DFT results

formula; case; functional; remark; Co 2p3/2 binding energy shift relative to the substrate peak [eV]; initial-state part of BE(Co 2p3/2) − BE(substrate Co 2p3/2) [eV]; final-state contribution to the Co 2p3/2 core-level shift relative to the substrate peak [eV]
Co(0001) (clean surface); "surface Co atom (bonded to 9 Co, and to Cl and Mo of the adsorbate; 0.2 Å above the adsorbate-free surface's top heavy atom) beside the adsorbed product of the step MoO2Cl2 → MoOCl2* + O*, coverage 1.19 per nm²"; r2SCAN ΔSCF on r2SCAN+rVV10 geometries; "its lab check passed, but had no case like this; the product may have lower forms; about the mean of a spin-split line"; -0.10; -0.14; 0.04